r²SCAN run on Fe3Al2Si4 [Cmcm] finished: ρ_calc = 5.06 g/cm³, E_compound − E_competing phases = 26 meV atom⁻¹, cohesive energy = 4.68 eV/atom, total density of states (TDOS) at EF = 0.17 per eV per atom
HSE06 run on In₂MoO₄(TeO₃)₂ [P2₁/c, No. 14] finished: computed bandgap energy = 3.97 eV
r²SCAN+U run on BiMn2O2(AsO4) [Pnma] finished: V/N = 14.0 Å³/atom
r²SCAN run on Fe5Ni4 [I4/mmm] finished: V/N = 11.3 Å³/atom